Within r2SCAN, an O atom (bonded to 1 In and 2 Zn; 3.64 Å from the defect) at interstitial H (charge -1; as a hydroxyl; nearest metals Zn at 2.5 Å, Zn at 2.6 Å, Ga at 2.6 Å, Zn at 2.7 Å and Zn at 3.0 Å) in non-crystalline In–Ga–Zn oxide with [In]:[Ga]:[Zn] = 5:1:6 (remark: not checked against measurements; a learned potential made the glass; it may ionize in a larger cell; metals trap two of the electrons, and in HSE06 such forms are almost never as stable as charge +1; includes a lasting rearrangement of the glass; without the cell's charged background, about 0.2 eV higher per unit of positive charge; with the core hole its sign may differ) is found to have an initial-state O 1s binding energy relative to the average for oxygen in the defect-free film of 0.12 eV and a ΔE$_B$(O 1s, initial state) with respect to the same site in the defect-free cell of 0.31 eV.
Within r2SCAN, C on O's site in α-Al2O3 (space group R-3c) (net spin 1 μB at charge +1 and 2 μB at charge 0) (remark: one charge is never the lowest (negative U)) is found to have a ΔQ (+1/0) of 3.77 amu^½ Å and a largest single-atom relaxation between charge states +1 and 0 of 0.64 Å.
Within TASK on r2SCAN geometries, CdTe (space group F-43m) doped with 4.5×10²⁰ cm⁻³ I occupying 3.12% of the Te sublattice (periodic array of neutral dopants, at the undoped r2SCAN+rVV10 lattice, no spin-orbit coupling) (remark: the same calculation in HSE06 missed its lab check) is found to have a ΔE$_{BM}$ (pristine host, rigid-band model, equal electron density) of 0.989 eV, an optical effective mass for the same electron doping modeled by a rigid Fermi-level shift in the undoped host of 0.396 m₀ and a bare plasma energy for the same number of electrons in the rigid bands of the undoped host of 1.25 eV.
Within r2SCAN-D4/SMD//B3LYP-D4, F⁻ attack on a Si(OH)$_2$F-OSiH$_3$ cluster representing SiO$_2$ with Si–O bond rupture in aqueous medium (no further explicit waters, etchant at 1 mol/L, associative path) (remark: this method missed its lab check; with so few waters the separated reactants lie too high, so the etchant seems too reactive) is found to have a ΔG of the reactant complex vs. separated reactants (25 °C) of -62.3 kJ mol⁻¹, a ΔG‡(TS1) vs. separated reactants (Si–F formation, 25 °C) of -39.9 kJ mol⁻¹, a free energy ΔG of the reaction intermediate referenced to infinitely separated reactants (adduct, 25 °C) of -87.3 kJ mol⁻¹, a Gibbs free energy of TS2 (Si–O bond cleavage) relative to the separated reactants at 25 °C of -23.1 kJ mol⁻¹ and a Gibbs free energy change from the separated reactants to the product complex at 25 °C of -55.1 kJ mol⁻¹.
intermediate 1 for oxidative attack of H$_2$SO$_5$ on the Si-Ge bond of SiH(OH)$_2$-GeH$_3$ (SiGe model cluster) in aqueous solution (3 further explicit waters, etchant at 1 mol/L, its parts already together, multistep oxidation; at this point: adduct) was studied in B3LYP-D4/C-PCM, where its internuclear distance of the scissile Si–Ge bond to the leaving group equals 2.405 Å.
the gas-phase protolysis SiClI3 + HI → SiI4 + HCl was studied in ωB97X-D3(BJ), where its new Si–I bond length in the first product equals 2.40 Å, its Mayer bond order of the first product's new silicon–iodine bond equals 1.23, its q_Si (Hirshfeld, product 1) equals 0.15 e, its newly formed H–Cl bond distance in product 2 equals 1.28 Å and its BO_Mayer(H–Cl) of the new bond in product 2 equals 0.99.
Within DD-PBE0 on HSE06 geometries, Al on Si's site next to N on O's site in HfSiO4 (space group I41/amd) (charge +3, spin 1/2, about C1 symmetry, nucleus: O with 1 N at 1.16 Å and 2 Hf at 2.41 to 2.64 Å, 1.16 Å from the atom with the most spin) is found to have an isotropic ¹⁷O hyperfine constant A$_{iso}$ of -13.0 MHz, an anisotropic part b of the ¹⁷O hyperfine interaction (A∥ = a$_{iso}$ + 2b) of -46.1 MHz, a nuclear quadrupole coupling constant of ¹⁷O of 7.72 MHz and a Voronoi spin population of the atom of 0.226 electrons.
the non-polar Pbcn phase of Hf$_{0.5}$Zr$_{0.5}$O$_2$ (clamped to the polar phase's (101) plane at +2% biaxial strain, in its own lowest orientation, one quasi-random Hf16Zr16O64 cell) was studied in r2SCAN+rVV10 (remark: not checked against measurements), where its shortest lattice parameter of the pseudocubic cell equals 4.999 Å, its intermediate pseudocubic lattice parameter equals 5.141 Å and its long-axis lattice parameter of the pseudocubic cell equals 5.591 Å.
the gas-phase ligand exchange Rh(EtCp)(CO)2 + AlH3 → RhH(CO)2 + AlH2(EtCp) was studied in transition-state theory with Eckart tunneling on ωB97M-V//ωB97X-D3(BJ) (remark: not checked against measurements), where its log10(k$_∞$/cm³ molecule⁻¹ s⁻¹) at 100 °C equals -19.0, its log10(k$_∞$/cm³ molecule⁻¹ s⁻¹) at 200 °C equals -16.6, its log10(k$_∞$/cm³ molecule⁻¹ s⁻¹) at 300 °C equals -15.7 and its log10(k$_∞$/cm³ molecule⁻¹ s⁻¹) at 400 °C equals -15.4.
An ordered monolayer of the phosphonic acid C12H27O3P (R-PO(OH)2 → RPO3H* + ½ H2, R = dodecyl) on bare (100)-oriented TiC surface (3.06 molecules per nm², 2 per cell) was studied in rev-vdW-DF2 (remark: not checked against measurements), where its grafting energy per molecule from the vapour onto the ungrafted surface (favourable when negative) equals -2.57 eV, its grafting energy per unit area from the vapour onto the ungrafted surface (negative = favourable) equals -7.9 eV/nm² and its φ (uncoated substrate) equals 4.69 eV.
The recoil ejection of Cu from the surface of initially bare Cu(111), then modified (added O: 9.1 per nm²) (kick along the outward normal to the Cu atom, which has 6 Cu-Cu and 2 Cu-O bonds to the surface and lies 0.75 Å below the highest atom, 0.66 nm² cell at 0 K) was studied in r2SCAN+rVV10 on r2SCAN geometries (remark: the same calculation in r2SCAN missed its lab check on differences between elements' cohesive energies), where its energy required to fully detach neutral Cu without re-optimisation of any atomic positions equals 5.83 eV.
An O atom (bonded to 2 In and 2 Zn; 2.68 Å from the defect) at interstitial H (charge -1; as H on metal; nearest metals Zn at 1.7 Å, Zn at 1.8 Å, In at 2.9 Å, Zn at 3.0 Å and Zn at 3.2 Å) in non-crystalline In-Zn oxide of metal composition In:Zn = 1:2 was studied in LAK on r2SCAN geometries (remark: such values missed their lab check; a learned potential made the glass; usually not the lowest form at this charge), where its ¹⁷O NMR quadrupolar coupling parameter C_Q equals 2.31 MHz.
A gain peak (mostly the C-H stretch of CH bonded to two C and Ru) in the infrared difference spectrum (after less before, reacting groups only, field normal to the surface, 20 cm-1 line width) of the step O-H* + RuCpEt(CO)2 → O-Ru(C5H5)(CO)2* + C2H6 on α-cristobalite SiO2(101) with 4.9 single silanols per nm² (1.6 nm² cell) was studied in r2SCAN+rVV10 (remark: such values missed their lab check in r2SCAN+rVV10; the product may have lower forms), where its band position (harmonic approximation) equals 3244 cm-1.
Within optB86b-vdW on r2SCAN geometries, interstitial Re in Pd2Si (space group P-62m) (remark: not checked against measurements; it pushes an atom of Pd off its site) is found to have a dissolution energy of Re, referenced to bulk Re of 2.51 eV.
H interstitial near the interface of SiO$_2$ on both c-plane faces of 4H-SiC (model no. 3) (2.3 Å into the 4H-SiC from interface 2, the C face, (000-1), of 4H-SiC against SiO2, bonded to 1 C at charge +1, bonded to 3 Si at charge -1, Fermi level at the VBM of 4H-SiC, against H2 molecules) was studied in HISS (remark: one site in one model; its depth differs with its charge; not checked against measurements), where its ΔE$_f$, charge state -1 equals 4.74 eV.
The etch step (*Si)(*SiH)SiI2 + I(g) → (*SiH)SiI3 + *Si• (I• breaking the Si-Si back bond; once the site has reacted with 1 HI) on (110) surface of silicon with one H atop every top-layer Si atom (1.25 nm² cell) was studied in RPBE//r2SCAN+rVV10 (remark: not checked against measurements; without the halogen atom's spin-orbit coupling), where its adsorption energy of the unreacted molecule (negative = exothermic) equals -0.23 eV and its energy change from the separated reactants to the product equals -2.11 eV.
a single Ni adatom at a B step (with a triangular microfacet) of Ru(0001) was studied in r2SCAN+rVV10 (remark: this method missed its lab check on metal adatoms; the slab's magnetism may be an artefact), where its E$_{ads}$ at the step foot (vs. free atom, negative = bound) equals -4.577 eV.
Within binary-encounter-Bethe (BEB) theory on Hartree-Fock orbitals with an ωB97M-V threshold, gaseous SnMe(NMe2) (name: (dimethylamido)(methyl)tin) (remark: this method missed its lab check) is found to have a peak value of the total electron ionisation cross-section Q$_{ion}$ of 15.2 Å².
A free-standing 1.48 nm thick (01-12) film of Pt2Al3 (space group P-3m1) (21 atomic layers) was studied in r2SCAN, where its N(E$_F$) equals 0.295 states/(eV atom).
An O atom (bonded to 2 Si at 1.61 to 1.64 Å with an angle of 159°; 3.1 Å from the defect's centre; 0.7 Å into the amorphous SiO2 from the interface) at a Si dangling bond (backed by two Si and one Ge) (charge 0; spin moment 1 μB; 0.7 Å into the Si0.75Ge0.25 from the interface) in a stack of nitrided SiO$_2$ on Si$_{0.75}$Ge$_{0.25}$(110) with the in-plane lattice constant of Si was studied in PBEsol ΔSCF on HSE06 geometries (remark: atoms' shifts narrowly missed their lab check; one small model of the interface; the mean of any spin-split line), where its O 1s BE shift (reference: mean peak position inside the amorphous SiO$_2$, defect absent) equals -0.96 eV.
An O atom (bonded to 4 In; 3.44 Å from the defect) at interstitial H (charge +1; as a hydroxyl; nearest metals In at 2.3 Å, In at 2.6 Å, In at 2.7 Å, In at 2.9 Å and In at 3.3 Å) in non-crystalline In–Ga–Zn oxide with [In]:[Ga]:[Zn] = 3:1:1 was studied in LAK on r2SCAN geometries (remark: such values missed their lab check; a learned potential made the glass; includes a lasting rearrangement of the glass), where its ¹⁷O NMR quadrupolar coupling parameter C_Q equals 2.00 MHz.
The etch step (*N)2(*NH)SiH + HF(g) → (*N)2SiHF···*NH2 (HF adding across the Si-N back bond (to *NH)) on β-phase Si$_3$N$_4$(0001) with 6.0 Si-H and 6.0 NH per square nanometre (1.50 nm² cell) was studied in HSE06-D3(BJ)//r2SCAN+rVV10 with a ωB97M-V cluster correction (remark: not checked against measurements), where its adsorption energy of the pre-reaction complex (negative if exothermic) equals -0.46 eV and its E$_{rxn}$ (product minus isolated reactants) equals 0.05 eV.
the reaction AlH(CH3)Cl* → AlHCl* + CH3* on Al-terminated NiAl(100) was studied in rev-vdW-DF2 (remark: this method puts whole depositions too far uphill), where its energy change of the surface reaction, each species adsorbed on its own equals -0.16 eV.
An In atom (bonded to 5 O; 3.82 Å from the defect) at interstitial H (charge +1; as a hydroxyl; nearest metals In at 2.6 Å, In at 2.7 Å, In at 2.8 Å, In at 2.9 Å and In at 3.1 Å) in amorphous In-Zn oxide (In:Zn = 5:1) was studied in r2SCAN (remark: not checked against measurements; a learned potential made the glass; without the cell's charged background, about 0.2 eV higher per unit of positive charge; with the core hole its sign may differ), where its initial-state In 1s binding energy relative to the average for indium in the defect-free film equals -0.23 eV and its ΔE$_B$(In 1s, initial state) with respect to the same site in the defect-free cell equals -0.01 eV.
The reaction Si-Si + HCl → Si-Cl + H-Si of one molecule with one Si-Si bond in hydrogenated amorphous silicon, with 10% H (modelled as H12Si108) (at one 2.33 Å bond picked for a low transition state, with the attacked Si bonded to 4 Si, and the leaving Si to 4 Si at angles of 89°, 111° and 134° to the bond) was studied in transition-state theory on r2SCAN+rVV10 (remark: not checked against measurements; a learned potential made the glass; other bonds change too; some cells of the glass have a lower form; no tunnelling or back reaction), where its log10 of the rate in s⁻¹, normalized per bond, at the equilibrium gas loading for 1 bar and 400 °C equals 4.8 and its log10 of the rate in s⁻¹, normalized per bond, at the equilibrium gas loading for 1 bar and 900 °C equals 5.6.
The reaction B-O + HCl → B-Cl + H-O of one molecule with one B-O bond in BSG oxide with a 4:15 B-to-Si atomic ratio (simulation cell Si$_{30}$B$_8$O$_{72}$) (at one 1.36 Å bond picked as typical, with the attacked B bonded to 3 O, and the leaving O to 1 B and 1 Si at an angle of 143° to the bond) was studied in PBE0-D3(BJ) on r2SCAN+rVV10 geometries (remark: the glass is a bond-switching model), where its calculated Γ-point band gap of the cell before the molecule is introduced equals 8.25 eV, its calculated HOMO–LUMO gap of the reactant-complex cell at Γ equals 7.95 eV and its calculated product-state energy gap of the cell at the Gamma point equals 7.76 eV.
Within r2SCAN + Landauer transport, Mn at the Σ3 (111)[1-10] symmetric tilt grain boundary (coherent twin) in fcc Ir (substituting for Ir, 5.21 solute atoms per nm²) (remark: this method missed its lab check on pure metals' clean boundaries; what a magnetic solute adds depends strongly on the functional; may not be converged) is found to have an increase in resistance-area product over the clean boundary of 0.34 fΩ m², a resistance–area product (RA) of 0.437 fΩ m², an electron reflection coefficient R (mean) of 45.3 % and an areal Landauer conductance of 1.036 ×10¹⁵ S/m².
Within LAK ΔSCF on r2SCAN geometries, a Zn atom (neighbours O at 1.86, 1.99, 2.13 and 2.20 Å; nearest metal Ga at 2.91 Å; 2.14 Å from the defect) at an O vacancy (charge +2; the missing O was bonded to 2 Ga and 1 Zn; nearest metals Zn at 2.1 Å, Ga at 2.4 Å, Zn at 2.9 Å, Ga at 2.9 Å and In at 3.1 Å) in amorphous-phase InGaZnO$_4$ (remark: not checked against measurements; a learned potential made the glass; without the cell's charged background, about 0.2 eV higher per unit of positive charge) is found to have a Zn 2p binding energy relative to the average for zinc in the defect-free film of 0.44 eV.
Ce-substituted Zn$_{0.67}$Mg$_{0.33}$O in the rocksalt structure (cation-site occupancy: 2.08% Ce, 2.08% compensating vacancies) (stress-free, one quasi-random Zn30Mg16CeO48 cell) was studied in HSE06 on r2SCAN+rVV10 geometries (remark: the same calculation in r2SCAN+rVV10 missed its lab check), where its total energy difference with respect to the wurtzite phase equals 89.1 meV per formula unit.
Within DD-r2SCAN, the point defect Ni$_{Zr}$ in baddeleyite (ZrO$_2$) (net spin 2 μB at charge 0 and 1 μB at charge -1) (remark: the same atoms are lower as another defect; the host also self-traps holes; such values missed their lab check) is found to have a vertical photoionisation energy for hole release from charge state 0 of 2.89 eV.
the Co_Si substitutional defect at the (113) twin boundary in C54-type TiSi$_2$ (one solute atom per 0.72 nm², with a the shortest axis and c the longest) was studied in r2SCAN (remark: not checked against measurements), where its segregation energy at the most stable site, relative to a substitutional site in bulk TiSi$_2$ (negative = favorable segregation) equals -2.51 eV.
An O atom (bonded to 2 In and 2 Ga; 3.28 Å from the defect) at interstitial H (charge -1; as H on metal; nearest metals Ga at 1.6 Å, Zn at 2.7 Å, Ga at 3.1 Å, Ga at 3.2 Å and Zn at 3.3 Å) in non-crystalline In–Ga–Zn oxide with [In]:[Ga]:[Zn] = 1:4:1 was studied in LAK on r2SCAN geometries (remark: such values missed their lab check; a learned potential made the glass; usually not the lowest form at this charge), where its ¹⁷O NMR quadrupolar coupling parameter C_Q equals -3.00 MHz.